Relaxed structures from a DFT study of interstitial F at the As core of the 30° Shockley partial in GaAs (F-43m)

They can include metastable forms and reference structures, such as a clean host or a free molecule. Learned potentials proposed many of the starting structures, and made any amorphous part.

The defect in the dipole's cell (As288FGa288, charge -3), relaxed in r2SCAN:
577
Lattice="21.4436 -19.6645 0.9696 20.3312 19.6645 -0.8532 0 0 16.0337" pbc="T T T"
As 12.493 9.4 -0.372
Ga 28.728 10.258 -0.273
As 17.178 6.112 -0.194
As 24.15 6.128 -0.153
Ga 19.496 6.931 -0.156
Ga 26.455 6.951 -0.202
As 19.487 9.389 -0.165
As 26.432 9.402 -0.201
Ga 14.825 10.208 -0.24
Ga 21.805 10.211 -0.155
As 14.858 12.672 -0.209
Ga 24.209 3.675 -0.102
As 21.819 12.666 -0.115
Ga 17.19 13.484 -0.132
Ga 24.135 13.496 -0.136
As 24.176 15.946 -0.059
As 17.257 15.94 -0.044
Ga 19.592 16.774 -0.016
Ga 15.037 0.318 0.104
Ga 26.859 -2.855 0.232
Ga 12.959 -2.841 0.345
As 31.645 -3.583 0.391
Ga 10.715 -6.172 0.529
Ga 31.625 -6.066 0.489
As 8.401 -6.977 0.62
As 10.697 -3.762 0.552
Ga 6.157 -2.871 0.747
Ga 34.002 -2.807 0.861
As 6.265 -0.415 0.895
Ga 4.007 0.414 0.988
As 41.22 -0.426 1.099
Ga 38.936 0.409 1.161
As 4.233 2.875 1.205
As 34.163 -0.365 1.282
Ga 6.598 3.672 1.257
As 6.64 6.141 1.357
Ga 34.489 3.749 1.507
As 34.528 6.189 1.537
Ga 8.986 6.925 1.53
As 11.366 2.734 1.621
Ga 11.328 10.249 1.605
As 32.188 2.998 1.676
As 13.668 6.09 1.704
Ga 29.907 7.006 1.676
As 29.894 9.44 1.702
Ga 13.678 3.61 1.763
Ga 27.674 3.684 1.849
As 27.62 6.139 1.792
Ga 15.99 6.919 1.792
As 15.993 9.385 1.777
As 22.963 9.391 1.846
Ga 18.317 10.203 1.835
Ga 25.274 10.216 1.813
As 18.42 2.845 1.893
As 25.378 2.858 1.906
Ga 20.726 3.665 1.91
As 20.673 6.12 1.855
Ga 22.984 6.939 1.851
As 18.341 12.663 1.875
As 25.277 12.663 1.852
Ga 20.664 13.486 1.897
As 23.219 -0.419 2.039
As 30.042 -0.405 1.952
Ga 11.54 0.238 1.971
Ga 25.515 0.406 2.003
As 20.717 15.942 1.982
Ga 23.04 16.778 1.966
As 16.302 -0.433 2.093
Ga 18.576 0.393 2.052
As 18.732 -16.791 2.211
Ga 21.049 -15.963 2.176
As 21.043 -3.687 2.185
Ga 16.398 -2.88 2.221
Ga 23.351 -2.87 2.186
As 21.112 -13.506 2.251
Ga 16.502 -12.67 2.313
Ga 23.436 -12.689 2.257
As 16.506 -10.224 2.336
As 23.454 -10.23 2.286
Ga 18.814 -9.406 2.291
Ga 25.779 -9.415 2.327
As 18.792 -6.956 2.272
As 25.769 -6.956 2.302
Ga 21.101 -6.139 2.254
As 14.121 -3.73 2.316
As 28.052 -3.675 2.279
Ga 30.373 -2.818 2.317
Ga 14.167 -6.162 2.361
Ga 28.094 -6.132 2.371
Ga 32.17 0.657 2.376
As 30.448 -10.256 2.469
Ga 11.883 -9.437 2.463
As 11.875 -7.01 2.495
As 32.794 -6.935 2.529
Ga 7.252 -6.168 2.644
Ga 9.565 -2.871 2.582
As 7.273 -3.736 2.715
Ga 35.136 -6.153 2.753
As 35.193 -3.693 2.843
Ga 37.551 -2.892 2.939
Ga 7.511 0.362 2.894
As 2.832 -0.421 2.971
Ga 0.555 0.414 3.028
As 37.79 -0.438 3.149
Ga 35.509 0.366 3.248
As 9.668 -0.565 3.303
As 7.753 2.825 3.267
As 35.615 2.855 3.462
Ga 10.141 3.549 3.55
As 10.153 6.053 3.563
Ga 33.382 6.99 3.564
As 12.49 9.395 3.636
Ga 31.082 3.851 3.691
As 31.05 6.264 3.684
Ga 12.478 6.91 3.677
Ga 28.738 10.228 3.731
As 14.917 2.815 3.813
As 28.838 2.865 3.841
As 17.181 6.113 3.812
Ga 26.46 6.951 3.803
As 19.486 9.388 3.841
As 26.432 9.397 3.805
Ga 14.82 10.21 3.768
As 14.847 12.677 3.802
As 21.91 2.851 3.925
Ga 17.225 3.653 3.874
Ga 24.21 3.671 3.904
As 24.155 6.124 3.853
Ga 19.498 6.931 3.851
Ga 21.803 10.209 3.853
As 21.816 12.664 3.891
Ga 17.18 13.484 3.881
Ga 24.132 13.491 3.869
As 24.174 15.944 3.948
Ga 22.061 0.399 4.037
Ga 28.911 0.385 3.976
As 17.237 15.941 3.977
Ga 19.568 16.774 4
As 12.846 -0.464 4.09
As 19.777 -0.423 4.054
As 26.626 -0.417 4.052
Ga 15.117 0.358 4.082
As 22.185 -16.787 4.174
Ga 17.579 -15.967 4.233
Ga 24.522 -15.962 4.182
As 17.587 -3.7 4.218
As 24.531 -3.689 4.215
Ga 19.879 -2.873 4.183
Ga 26.846 -2.862 4.247
As 17.642 -13.508 4.301
As 24.588 -13.501 4.264
Ga 19.954 -12.687 4.264
Ga 26.926 -12.693 4.322
As 19.968 -10.23 4.292
As 26.952 -10.225 4.345
Ga 22.285 -9.412 4.287
As 15.339 -6.98 4.347
As 22.268 -6.957 4.268
Ga 17.636 -6.147 4.284
Ga 24.586 -6.142 4.289
Ga 12.965 -2.896 4.319
As 13.053 -10.245 4.441
Ga 15.356 -9.419 4.358
Ga 29.287 -9.408 4.447
As 29.298 -6.931 4.401
As 31.66 -3.581 4.396
Ga 10.726 -6.218 4.526
Ga 31.63 -6.066 4.493
As 10.701 -3.801 4.534
As 8.403 -7.001 4.622
Ga 6.158 -2.879 4.743
Ga 34.041 -2.845 4.854
As 6.265 -0.415 4.881
Ga 32.254 0.652 4.86
Ga 4 0.415 4.987
As 41.157 -0.425 5.133
Ga 38.871 0.41 5.205
As 4.229 2.876 5.212
As 34.376 -0.431 5.278
Ga 6.596 3.67 5.262
As 6.638 6.138 5.365
Ga 34.511 3.752 5.488
As 34.537 6.19 5.549
Ga 8.988 6.914 5.53
As 11.37 2.75 5.647
As 32.226 2.977 5.64
Ga 11.325 10.249 5.611
As 13.668 6.09 5.711
Ga 29.902 7.008 5.717
As 29.895 9.438 5.725
Ga 13.7 3.611 5.775
Ga 27.665 3.687 5.828
As 27.615 6.14 5.802
Ga 15.994 6.919 5.799
As 15.993 9.384 5.782
Ga 18.318 10.2 5.842
Ga 25.271 10.203 5.82
As 30.24 -0.347 5.946
As 18.433 2.849 5.9
As 25.371 2.857 5.916
Ga 20.737 3.667 5.918
As 20.677 6.121 5.862
Ga 22.987 6.936 5.857
As 22.96 9.387 5.853
As 25.265 12.648 5.858
As 18.342 12.658 5.88
Ga 20.663 13.483 5.903
Ga 18.62 0.398 6.044
Ga 25.481 0.404 6.045
As 20.713 15.938 5.984
Ga 23.032 16.778 5.967
As 16.352 -0.434 6.071
As 23.196 -0.422 6.073
Ga 11.625 0.305 6.073
As 18.713 -16.79 6.224
Ga 21.032 -15.961 6.188
As 21.045 -3.69 6.205
Ga 16.426 -2.885 6.217
Ga 23.351 -2.872 6.202
As 21.103 -13.503 6.261
Ga 16.508 -12.671 6.324
Ga 23.427 -12.681 6.267
As 23.452 -10.222 6.294
Ga 18.817 -9.408 6.305
Ga 25.778 -9.404 6.334
As 18.795 -6.958 6.293
As 25.775 -6.943 6.308
Ga 21.103 -6.141 6.27
As 14.146 -3.735 6.298
As 28.074 -3.652 6.283
Ga 30.401 -2.781 6.315
As 16.51 -10.226 6.355
Ga 14.181 -6.175 6.359
Ga 28.103 -6.114 6.374
As 30.448 -10.264 6.474
Ga 11.895 -9.473 6.466
As 11.899 -7.054 6.481
As 32.79 -6.935 6.538
Ga 7.239 -6.2 6.642
Ga 9.561 -3.052 6.578
As 7.237 -3.768 6.722
Ga 35.13 -6.152 6.773
As 35.176 -3.691 6.879
Ga 37.528 -2.881 6.961
As 2.824 -0.421 6.963
Ga 0.556 0.417 7.021
Ga 7.328 0.388 6.95
As 9.528 -0.652 7.11
As 37.704 -0.42 7.205
Ga 35.412 0.444 7.338
As 7.755 2.826 7.279
As 35.598 2.902 7.487
Ga 10.157 3.562 7.586
As 10.15 6.062 7.572
Ga 33.379 6.984 7.582
As 12.491 9.398 7.642
Ga 31.083 3.732 7.679
As 31.071 6.181 7.685
Ga 12.48 6.916 7.684
Ga 28.73 10.236 7.739
As 14.938 2.836 7.825
As 28.81 2.888 7.841
As 17.189 6.124 7.82
Ga 26.456 6.944 7.815
As 26.43 9.393 7.814
Ga 14.825 10.207 7.775
As 14.855 12.671 7.808
Ga 28.998 0.444 7.912
As 21.91 2.851 7.938
Ga 17.244 3.667 7.881
Ga 24.211 3.673 7.916
As 24.149 6.125 7.864
Ga 19.507 6.936 7.859
As 19.488 9.392 7.851
Ga 21.805 10.21 7.862
As 21.814 12.664 7.9
Ga 17.187 13.483 7.886
Ga 24.128 13.488 7.876
As 24.156 15.939 7.95
As 12.964 -0.467 8.033
As 26.699 -0.406 8.033
Ga 15.205 0.39 8.048
As 17.25 15.939 7.975
Ga 19.583 16.773 8.008
As 19.743 -0.419 8.088
Ga 22.033 0.399 8.064
As 22.182 -16.785 8.178
Ga 24.515 -15.956 8.185
As 17.575 -3.693 8.238
As 24.542 -3.682 8.225
Ga 19.872 -2.871 8.198
Ga 17.579 -15.962 8.252
As 17.641 -13.505 8.316
As 24.584 -13.497 8.268
Ga 19.954 -12.685 8.278
Ga 26.92 -12.685 8.325
As 19.973 -10.229 8.305
As 26.949 -10.219 8.348
Ga 22.289 -9.41 8.299
As 22.275 -6.955 8.28
Ga 17.629 -6.143 8.299
Ga 24.594 -6.138 8.299
Ga 12.997 -2.914 8.295
Ga 26.86 -2.854 8.25
Ga 15.347 -9.417 8.372
Ga 29.283 -9.401 8.446
As 15.328 -6.971 8.367
As 29.294 -6.926 8.406
As 31.644 -3.581 8.408
As 13.042 -10.241 8.471
Ga 10.746 -6.298 8.502
Ga 31.625 -6.065 8.503
As 10.766 -3.898 8.491
As 8.402 -7 8.624
Ga 6.126 -2.871 8.746
Ga 34.002 -2.807 8.878
As 6.195 -0.413 8.953
Ga 3.948 0.423 8.994
As 41.199 -0.428 9.137
Ga 38.921 0.409 9.189
As 4.218 2.881 9.213
As 34.165 -0.365 9.302
Ga 6.58 3.686 9.265
As 6.634 6.152 9.364
Ga 34.49 3.748 9.533
Ga 8.979 6.946 9.528
As 9.605 -0.619 9.626
As 34.53 6.188 9.571
Ga 11.329 10.253 9.619
As 11.412 2.791 9.66
As 32.189 2.998 9.696
As 13.683 6.122 9.718
Ga 29.909 7.008 9.696
As 29.895 9.444 9.723
Ga 13.719 3.656 9.782
As 27.621 6.141 9.812
Ga 16.008 6.936 9.809
As 16 9.397 9.794
Ga 25.276 10.215 9.827
As 18.425 2.852 9.915
As 25.378 2.86 9.926
Ga 20.733 3.668 9.929
Ga 27.675 3.686 9.868
As 20.676 6.123 9.873
Ga 22.987 6.94 9.869
As 22.965 9.393 9.862
Ga 18.325 10.21 9.853
As 18.345 12.668 9.892
As 25.278 12.664 9.862
Ga 20.668 13.489 9.916
As 30.044 -0.404 9.97
Ga 11.792 0.35 9.977
Ga 25.517 0.407 10.027
As 20.721 15.944 10
Ga 23.044 16.78 9.984
As 16.27 -0.417 10.125
As 23.22 -0.418 10.07
Ga 18.562 0.399 10.079
As 18.726 -16.792 10.232
Ga 21.041 -15.961 10.198
As 21.047 -3.687 10.213
Ga 16.404 -2.87 10.235
Ga 23.355 -2.87 10.209
As 21.109 -13.505 10.272
Ga 16.503 -12.671 10.338
Ga 23.431 -12.686 10.279
As 23.453 -10.227 10.306
Ga 18.816 -9.407 10.314
Ga 25.778 -9.412 10.345
As 18.795 -6.957 10.301
As 25.77 -6.953 10.32
Ga 21.104 -6.139 10.278
As 14.116 -3.701 10.328
As 28.053 -3.674 10.297
Ga 30.374 -2.818 10.334
As 16.508 -10.224 10.365
Ga 14.161 -6.148 10.375
Ga 28.095 -6.131 10.387
Ga 9.581 -2.966 10.41
Ga 32.171 0.658 10.396
As 30.445 -10.242 10.473
Ga 11.883 -9.43 10.497
As 11.869 -6.995 10.533
As 32.795 -6.932 10.544
Ga 7.254 -6.176 10.646
As 7.272 -3.739 10.695
Ga 35.137 -6.151 10.771
As 35.193 -3.692 10.861
Ga 7.675 0.433 10.861
Ga 37.551 -2.893 10.96
As 2.837 -0.42 10.998
Ga 0.558 0.415 11.057
As 37.787 -0.44 11.178
As 7.79 2.877 11.247
Ga 35.507 0.363 11.272
As 35.617 2.851 11.485
Ga 10.157 3.644 11.57
As 10.154 6.121 11.555
Ga 33.378 7.009 11.592
Ga 31.083 3.856 11.711
As 31.05 6.27 11.705
Ga 12.489 6.933 11.696
As 12.498 9.411 11.653
Ga 28.741 10.249 11.748
As 14.916 2.853 11.837
As 17.184 6.123 11.833
Ga 26.462 6.96 11.821
As 26.437 9.41 11.823
Ga 14.828 10.22 11.786
As 14.852 12.685 11.82
As 21.908 2.854 11.946
As 28.84 2.868 11.86
Ga 17.235 3.664 11.899
Ga 24.209 3.674 11.924
As 24.156 6.129 11.872
Ga 19.503 6.937 11.87
As 19.492 9.394 11.859
Ga 21.81 10.216 11.871
As 21.829 12.671 11.907
Ga 17.186 13.488 11.901
Ga 24.147 13.502 11.885
Ga 28.914 0.387 11.995
As 17.245 15.944 11.996
As 24.205 15.955 11.954
Ga 19.579 16.774 12.02
As 12.745 -0.423 12.106
As 19.747 -0.418 12.086
As 26.63 -0.418 12.072
Ga 15.046 0.408 12.105
Ga 22.041 0.401 12.059
As 22.188 -16.785 12.191
Ga 24.526 -15.962 12.202
As 17.569 -3.688 12.243
As 24.534 -3.69 12.236
Ga 19.866 -2.869 12.203
F 9.596 0.469 12.21
Ga 17.58 -15.968 12.255
As 17.644 -13.51 12.322
As 24.59 -13.502 12.282
Ga 19.956 -12.688 12.286
Ga 26.928 -12.691 12.34
As 19.972 -10.231 12.313
Ga 22.288 -9.413 12.308
As 22.271 -6.958 12.289
Ga 17.626 -6.137 12.303
Ga 24.589 -6.143 12.31
Ga 12.93 -2.866 12.32
Ga 26.849 -2.863 12.267
As 26.954 -10.224 12.36
Ga 15.349 -9.4 12.377
As 15.323 -6.957 12.371
As 29.299 -6.929 12.416
As 31.66 -3.581 12.413
As 13.045 -10.22 12.48
Ga 29.288 -9.406 12.462
Ga 10.683 -6.099 12.52
Ga 31.631 -6.066 12.511
As 10.63 -3.637 12.519
As 8.397 -6.973 12.638
Ga 6.2 -2.869 12.752
As 6.422 -0.415 12.845
Ga 34.041 -2.846 12.872
Ga 32.254 0.653 12.88
Ga 4.117 0.405 12.958
As 41.17 -0.426 13.16
Ga 38.881 0.409 13.229
As 4.257 2.87 13.217
As 34.373 -0.432 13.299
Ga 6.618 3.662 13.282
As 6.651 6.135 13.374
Ga 34.511 3.754 13.505
Ga 8.992 6.93 13.549
Ga 10.95 0.445 13.559
As 11.339 2.872 13.626
As 34.538 6.192 13.565
Ga 11.329 10.253 13.631
As 32.226 2.978 13.658
As 13.668 6.1 13.733
Ga 29.903 7.025 13.734
As 29.891 9.46 13.745
Ga 13.695 3.62 13.811
Ga 27.666 3.693 13.845
As 27.617 6.149 13.819
Ga 15.992 6.925 13.821
As 15.997 9.39 13.8
Ga 25.278 10.221 13.839
As 18.419 2.85 13.925
As 25.372 2.861 13.933
Ga 20.728 3.666 13.939
As 20.675 6.122 13.881
Ga 22.987 6.941 13.875
As 22.967 9.395 13.871
Ga 18.323 10.205 13.86
As 18.351 12.663 13.897
As 25.282 12.671 13.878
Ga 20.675 13.49 13.92
As 30.242 -0.348 13.964
As 20.738 15.945 14
Ga 23.066 16.785 13.982
As 16.248 -0.416 14.113
As 23.194 -0.421 14.084
Ga 18.542 0.395 14.063
Ga 25.48 0.406 14.059
As 18.721 -16.791 14.242
Ga 21.042 -15.964 14.208
As 21.039 -3.688 14.22
Ga 16.373 -2.867 14.228
Ga 23.347 -2.872 14.218
As 21.109 -13.506 14.281
Ga 16.508 -12.665 14.339
Ga 23.434 -12.685 14.288
As 23.457 -10.226 14.314
Ga 18.816 -9.404 14.321
As 18.79 -6.954 14.306
As 25.779 -6.947 14.327
Ga 21.099 -6.139 14.285
As 14.085 -3.688 14.334
As 28.076 -3.656 14.301
Ga 30.402 -2.782 14.333
As 16.508 -10.219 14.368
Ga 25.783 -9.408 14.354
Ga 14.15 -6.127 14.373
Ga 28.107 -6.119 14.394
As 30.45 -10.253 14.492
Ga 11.869 -9.389 14.483
As 11.845 -6.945 14.502
As 32.792 -6.931 14.557
Ga 9.562 -2.82 14.64
Ga 7.256 -6.154 14.67
As 7.28 -3.721 14.744
Ga 35.133 -6.149 14.791
As 35.179 -3.689 14.896
Ga 7.517 0.34 14.95
Ga 37.532 -2.881 14.978
As 2.91 -0.415 14.956
Ga 0.618 0.411 15.025
As 37.705 -0.421 15.222
As 7.754 2.818 15.298
As 9.705 -0.516 15.355
Ga 35.413 0.443 15.354
As 35.601 2.901 15.5
Ga 10.129 3.581 15.607
As 10.148 6.077 15.592
Ga 33.373 6.999 15.585
Ga 31.083 3.736 15.694
As 31.069 6.186 15.699
Ga 12.478 6.917 15.709
As 14.908 2.795 15.849
Ga 28.997 0.445 15.927
As 28.811 2.889 15.856
Ga 17.208 3.649 15.904
As 12.775 -0.466 16.02
As 26.699 -0.406 16.045
As 21.907 2.851 15.954
As 19.728 -0.42 16.083
Ga 22.02 0.398 16.068
As 22.202 -16.788 16.192
Ga 24.539 -15.97 16.201
As 17.554 -3.687 16.24
As 24.542 -3.683 16.238
Ga 19.853 -2.871 16.207
Ga 17.583 -15.961 16.266
As 17.643 -13.504 16.329
As 24.597 -13.507 16.284
Ga 19.956 -12.685 16.293
Ga 26.934 -12.697 16.343
As 19.974 -10.229 16.318
Ga 22.29 -9.411 16.314
As 22.275 -6.955 16.293
Ga 17.616 -6.136 16.306
Ga 24.594 -6.139 16.314
As 26.955 -10.229 16.367
Ga 15.341 -9.405 16.379
As 15.314 -6.961 16.368
As 29.296 -6.932 16.427
As 13.033 -10.221 16.464
Ga 29.287 -9.408 16.472
